Calculated properties

Compound; Space group; Functional; Result
MgFe3P3O12; P1; r²SCAN+U; "electric field gradient (EFG) V_zz at magnesium nuclei -2.09 ×10²¹ V/m²; quadrupole asymmetry parameter for magnesium 0.71; magnitude of e²qQ/h at the Mg site 10.0 MHz; max. NQR freq. (Mg) 2.78 MHz"
Bi2Au4Sr3; C2/m; r²SCAN+rVV10; "C11 77.2 GPa; C12 51.3 GPa; C13 32.9 GPa; C22 114 GPa; C23 48.3 GPa; C33 75.8 GPa"
NiV6As; Pm-3; r²SCAN + spin-orbit coupling; "orbital moment of V for a-axis magnetisation -0.004 Bohr magnetons; orbital moment of Ni for a-axis magnetisation 0.028 Bohr magnetons"
NbCoSr3O7; P1; r²SCAN+U; "m*_DOS (electrons) 1.2 m_0; conduction-band effective DOS at 300 K 3.1e+19 per cm³; energy difference from the first conduction band to the next with the same spin 0.76 eV; hole effective mass 1.1 m_0; m*_DOS,h 2.9 m_0; effective density of states at the valence band edge at 300 K 1.2e+20 per cm³"
Al4IrNi2Co; R-3m; r²SCAN; "hyperbolic spectral bandwidth Δ(ħω) 0.00 eV; average interband ε₂ between 800 and 2500 nm 30"
Ti6O13H2; C2/m; r²SCAN; energy spacing of the two uppermost valence bands 0.00 eV
PaCrMgO6; C2; r²SCAN; "m*_DOS (electrons) 2.2 m_0; conduction-band effective DOS at 300 K 8.5e+19 per cm³; energy difference from the first conduction band to the next with the same spin 0.17 eV; E_CBM(opposite spin) − E_CBM 0.90 eV; hole effective mass 3.5 m_0; m*_DOS,h 3.5 m_0"
La2CuFeO6; C2/m; r²SCAN+U; "closest Fe–O contact distance 1.97 Å; closest Cu–O contact distance 1.98 Å; closest La–O contact distance 2.41 Å"